Calculated properties

When the Ni$_{Ga}$ defect in α-gallium oxide (space group R$\bar{3}$c) is calculated with DD-RSH-CAM, the Ni–O nearest-neighbour bond length for charge +3 is 1.92 Å, the off-center distance of the Ni dopant, charge state +3 is 0.29 Å, the Ni–O nearest-neighbour bond length for charge +2 is 1.90 Å, the off-center distance of the Ni dopant, charge state +2 is 0.23 Å, the Ni–O nearest-neighbour bond length for charge 0 is 1.93 Å and the off-center distance of the Ni dopant, charge state 0 is 0.04 Å.
We ran LAK + Boltzmann transport with a constant relaxation time on LuNiGe (space group Pnma) (r2SCAN structure, axes b < a < c) (remark: the same calculation in r2SCAN missed its lab check on Hall coefficients for a constant mean free path; so anisotropic that a polycrystal's value can lie far from the mean) and found that its ordinary Hall coefficient for B ∥ a and ω$_{cτ}$ ≪ 1 at 295 K (R$_H$ < 0 for electrons) is 5.99 ×10⁻¹⁰ m³/C, its low-field Hall coefficient R$_0$ for H ∥ b at T = 295 K is 0.560 ×10⁻¹⁰ m³/C, its low-field ordinary Hall coeff. (295 K, B ∥ c, n-type negative) is 2.53 ×10⁻¹⁰ m³/C and its low-field ordinary Hall constant at 295 K, averaged over field directions (positive if hole-like) is 3.03 ×10⁻¹⁰ m³/C.
We ran PBEsol + Boltzmann transport with a constant mean free path on zirconium nickel oxide (Zr$_3$NiO) (space group Cmcm) (r2SCAN structure, axes a < c < b) (remark: the same calculation in r2SCAN missed its lab check) and found that its 1/(e·abs(mean R$_H$)) at 295 K is 3.80 ×10²² cm⁻³ and its Hall mobility per nm of mean free path at 295 K is 1.04 cm2/V·s.
When the Na$_{i}$ defect in c-boron arsenide (charge +1, no free-carrier scattering, 1e20 defects/cm³) is calculated with HSE06 (partly with r²SCAN force constants) + T-matrix and Boltzmann transport (remark: the same calculation in r2SCAN missed its lab check on dopants that give free carriers), the 300 K lattice thermal conductivity with phonon MFPs boundary-limited to 20 nm is 18.1 W/(m K), the 300 K lattice thermal conductivity with phonon MFPs boundary-limited to 100 nm is 47.0 W/(m K) and the 300 K lattice thermal conductivity with phonon MFPs boundary-limited to 1000 nm is 103 W/(m K).
When a V$_{Si}$-O$_{i}$ pair in silicon-I (net spin 0 μB at charge 0 and 1 μB at charge -1) is calculated with DD-r²SCAN (remark: such values missed their lab check), the E$_{em}$^vert (e⁻ capture, initial q = 0) is 0.20 eV, the vertical electron photoionization energy of the defect in charge state -1 is 0.47 eV, the vertical luminescence energy for valence-band hole capture, initial defect charge -1 is 0.68 eV and the vertical photoionisation energy for hole release from charge state 0 is 0.95 eV.
We ran HSE06 on r²SCAN geometries (VASP) on B substituting for Al at an intrinsic stacking fault (ISF) on (111) in AlN (aluminum nitride) (space group F$\bar{4}$3m) (charge 0) (remark: not checked against measurements) and found that its segregation energy at the site closest to the fault plane (negative = bound) is -0.073 eV.
When the Cr$_{C}$ defect in cubic diamond (carbon) (neutral, 2 unpaired electrons) is calculated with PBEsol (remark: from a small supercell, whose images affect the defect strongly), the on-site IFC of Cr (isotropic) is 36.4 eV/Å².
When the reaction O-HfI3* + NH3 → O-HfI2(NH2)* + HI (co-reactant's ligand exchange; following O-H* + HfI4 → O-HfI3* + HI; the grafted Hf is bonded to one O and one OH of the surface) on α-cristobalite SiO2(101) with 4.9 single silanols per nm² (1.63 nm² cell) is calculated with r²SCAN+rVV10, the lower-bound estimate of the transition structure's imaginary frequency is 334 cm⁻¹.
When the Σ17 (410)[001] symmetric tilt grain boundary in CsCl-type RuAl is calculated with r2SCAN (remark: not checked against measurements; a lower structure may exist), the GBE is 1.446 J m⁻² and the V$_{exc}$ per unit area is 0.29 Å.
We ran r²SCAN ΔSCF on r²SCAN+rVV10 geometries on a surface O atom (bonded to 2 Hf, and to Al of the adsorbate; 0.1 Å above the adsorbate-free surface's top heavy atom; O-Hf 2.02 to 2.22 Å, O-adsorbate Al 1.81 Å) beside reacted AlMe3 (split into C2H6Al (on Hf and O) and CH3 (on Hf)) on clean m-HfO$_2$(001) (coverage 0.95 per nm²) (remark: its lab check passed, but had no case like this; the surface is metastable, as it has a lower form; other products may be lower) and found that its O 1s core-electron binding energy (CEBE) from the adsorbate-free substrate's vacuum level on a scale anchored to one measured line is 536.03 eV, its oxygen 1s core-electron binding energy shift (ΔCEBE) from the same level in the substrate is -0.02 eV, its O 1s CLS in the initial-state approximation, relative to the substrate peak is -0.33 eV and its relaxation contribution to the O 1s chemical shift with respect to the substrate peak is 0.31 eV.
We ran r2SCAN on NiAl (nickel monoaluminide) (space group Pm$\bar{3}$m) (in uniaxial strain normal to (111), lateral lattice held) (remark: past the first instability in r2SCAN) and found that its Ni-Al bond length (most elongated bond of this type) under a tensile strain of 15% is 2.849 Å, its Ni-Al bond length (most elongated bond of this type) under a tensile strain of 18% is 2.923 Å, its Ni-Al bond length (most elongated bond of this type) under a tensile strain of 21% is 2.997 Å, its Ni-Al bond length (most elongated bond of this type) under a tensile strain of 24% is 3.072 Å, its Ni-Al bond length (most elongated bond of this type) under a tensile strain of 27% is 3.146 Å and its Ni-Al bond length (most elongated bond of this type) under a tensile strain of 30% is 3.220 Å.
We ran one-shot HSE06 on r²SCAN+rVV10 orbitals and geometries on a free-standing (011) film of 6 cation layers cut from polar orthorhombic (Pca21) Hf0.5Zr0.5O2 (polar axis c, Hf and Zr in alternate planes, with 1 × (OH⁻ added on the positive face and H⁺ added on the negative face) per 37 Å² cell) (remark: not checked against measurements) and found that its specific surface energy (mean of both faces, relative to the crystal and free H2O at 0 K) is 1.10 J m⁻², its E$_{form}$ from bulk monoclinic P21/c and free molecular H$_2$O at 0 K is 494.8 meV per cation, its ΔE$_{bulk}$ of the parent phase relative to the m-phase (P21/c) is 66.1 meV per cation and its E$_{ads}$ per charge pair put on the faces of the bare film by taking up H$_2$O (negative if favourable) is -2.949 eV.
We ran r²SCAN+rVV10 on the reaction SiH4(g) → SiH3* + H* (dissociative adsorption) at the two atoms of one dimer (bare Ge and bare Ge) on clean Ge(001)-(2×1) under −3.0% biaxial strain (2.41 nm² cell) and found that its ΔZPE‡ (transition state minus adsorbed state) is -0.04 eV, its ZPE correction to the transition state energy, referenced to the separated reactants is -0.01 eV, its ZPE contribution to the adsorption energy of the precursor state before reaction is 0.03 eV and its zero-point vibrational contribution to the energy of reaction, with the separated reactants as the zero of energy and the product as the final state is 0.04 eV.
When silicon-alloyed rutile TiO$_2$ containing 1 Si in place of Ti per 8 formula units ((110) film clamped to the lattice of MoO2, space group Cm, the ideal rutile cell's axes a ≤ b) is calculated with r²SCAN+rVV10 (remark: not checked against measurements; for one orientation of the dopants; the cell is polar, so this may be a frozen ferroelectric's response; undoped rutile TiO2 comes out much too soft; includes local shifts around the defects), the ionic dipole moment per unit volume from formal charges is 3.1 μC cm⁻².
We ran r²SCAN+rVV10 on rescaled r²SCAN geometries on interstitial C in TiSi (space group Pnma) (under 1 bar each of CH4 and H2, if no compound forms) (remark: not checked against measurements) and found that its common logarithm of the equilibrium C-to-host atom ratio in solid solution at 100 °C is -28.3, its common logarithm of the equilibrium C-to-host atom ratio in solid solution at 400 °C is -13.3 and its common logarithm of the equilibrium C-to-host atom ratio in solid solution at 800 °C is -6.1.
We ran HSE06 on free-standing monolayer WSe2 (2H) under 4% biaxial tension (remark: such values missed their lab check) and found that its E$_{VBM}$ − E$_{vac}$ is -5.59 eV.